In8As7Sb (space group P-4m2), neutral Sb-on-As antisite (site 3 of 3), 32-atom cell
functional: r2SCAN
mean outward shift of the defect site's first shell of neighbours: 0.134 Å
largest shift of a host atom: 0.135 Å